With r2SCAN+rVV10, we obtain for AgSnGaF6 (P3) a volume of 13.1 Å³ per atom.

With HSE06, we obtain for SrPdAuSi2 (I-4m2) (+1.2% uniaxial strain along [110]) a volume of 19.2 Å³ per atom.

With r2SCAN+SOC, we obtain for Au3Pt (C2/m, No. 12) ((001)-plane biaxial strain: +2.4%, cell clamped out of plane) (remark: doubtful: the average over energy may be far from the value at the Fermi level itself, and can even change the other way) a density of electronic states g(E) within roughly 0.2 eV on either side of the Fermi level of 0.407 states/eV per atom.

With r2SCAN, we obtain for wurtzite zinc telluride (P6_3mc, No. 186) (+4.5% [0001] uniaxial strain, lateral dimensions fixed) a nearest-neighbor distance averaged over all atoms of 2.673 Å, a shortest Te–neighbor distance in the first coordination shell of 2.673 Å and a first-shell Te bond distance (max.) of 2.737 Å.

Calculations on F5Fr2Rh (P4/mmm, No. 123) with PBEsol yield a C13 of 16.49 GPa, a C33 of 92.67 GPa, a C44 of 12.02 GPa, a maximum atom-resolved spin moment of 0.108 μB, a νH of 0.278 and a vL (polycrystal) of 2.654 km s⁻¹.

Calculations on Cu2Pt (Cmcm, No. 63) with PET-OMat-S (machine-learned potential) (remark: without LO-TO splitting) yield a top zone-centre optical mode of 216 cm^-1.

With r2SCAN, we obtain for Cd2Mg4OSTe4 (C2, No. 5) a formation enthalpy of -1.06 eV atom⁻¹.

Calculations on Ni5Sn (C2/m, No. 12) with PET-OMat-S (machine-learned potential) yield a formation enthalpy of -0.08 eV atom⁻¹.

With PBEsol, we obtain for Mg2SeTe (R-3m, No. 166) a lowest optical phonon frequency at Γ (imaginary shown as negative) of 78.71 cm^-1, a ⟨ε∞⟩ of 7.940, an orientation-averaged phonon thermal conductivity at 300 K of 2.843 W/m·K, a lattice thermal conductivity perpendicular to the c axis at 300 K of 2.757 W/m·K, a κL,c(300 K) of 3.016 W/m·K and an isotopically pure lattice thermal conductivity κ_pure at 300 K, averaged over x, y and z of 2.880 W/m·K.

With HSEsol, we obtain for AuMgTa2 (P4/mmm, No. 123) a Debye temperature derived from elastic moduli of 266.5 K.

Calculations on CNbV (I-42d, No. 122) with PET-MAD-S 1.6 (machine-learned potential) (remark: without LO-TO splitting) yield a top zone-centre optical mode of 721 cm^-1.

With PBEsol, we obtain for B19 MoPt ([010]–[001] shear strain: +3.6%) a density of electronic states g(E) within roughly 0.2 eV on either side of the Fermi level of 0.731 states/eV per atom, a mean Fermi velocity ⟨vF⟩ of 3.739 10⁵ m/s, a strain energy of 8.472 meV atom⁻¹ and a τ of 5.026 GPa.

With N12, we obtain for C2SiTi (P3m1, No. 156) a hole eff. mass (directional harmonic avg.) of 0.261 m_0, a shear modulus (VRH average) of 77.25 GPa, an E_Hill of 203.5 GPa, a C11 of 356.6 GPa and a C12 of 133.2 GPa.

Calculations on HfPt2Se4Te4Zr (C2/m, No. 12) with optB88-vdW yield a density of electronic states g(E) within roughly 0.4 eV on either side of the Fermi level of 0.269 states/eV per atom.

Calculations on NiPd2Zn (Fm-3m, No. 225) with HSE06 yield a computed band-gap energy of 0.00 eV.

Calculations on C3GeZr2 (P3m1, No. 156) with GLLB-SC yield a computed direct gap Eg,dir of 1.665 eV.